Computed values

In2B2P3As in R3m
functional: DFT (r2SCAN)
computed band-gap energy: 0.00 eV

GeSiO4 in Cmmm
functional: hybrid DFT (HSE06)
computed band-gap energy: 4.37 eV

intermetallic CoIr in P4/nmm, P4/nmm ordering, 17% unlike pairs
functional: DFT (PBE)
computed band-gap energy: 0.00 eV

magnesium zinc selenide MgZnSe2 in P63mc, +2.4% (0001) biaxial strain
functional: PBE0@PBE
computed band-gap energy: 3.24 eV

Pb2ZrTiO6 in I4/m, +1.6% biaxial strain in the (001) plane
functional: DFT (PBEsol)
computed band-gap energy: 2.03 eV

chromium tantalum nitride CrTaN2 in Cm
functional: DFT (r2SCAN)
remark: not the ground state
computed band-gap energy: 0.00 eV

titanium chromium nitride TiCrN2 in P-3m1
functional: RPBE
computed band-gap energy: 0.00 eV

orthorhombic Ca3NAs, +1.5% (010) biaxial strain, out-of-plane dimension fixed
functional: PBE0@PBE
computed band-gap energy: 2.62 eV